DFT results

Calculations on the Cd$_{Ga}$-H$_{i}$ associate in cubic GaP (charge 0, atom: Cd with 1 H at 1.99 Å and 3 P at 2.44 Å, part of the defect) with PBEsol ΔSCF on r²SCAN geometries (remark: such values missed their lab check, which had only other elements; one k-point can split like atoms by about 0.3 eV) yield a Cd 3d core-level binding energy shift relative to substitutional Cd on the Ga site in charge state -1 of 0.87 eV.
Calculations on the P$_{Te}$-V$_{Te}$ associate in zincblende CdTe (charge +1, atom: Cd with 1 P at 2.46 Å and 2 Te at 2.82 Å, 2.5 Å from the defect) with HSE06 ΔSCF on r²SCAN geometries (remark: such values missed their lab check, which had only other elements) yield a binding-energy shift of the Cd 3d photoemission peak from its position in the defect-free material of 0.33 eV.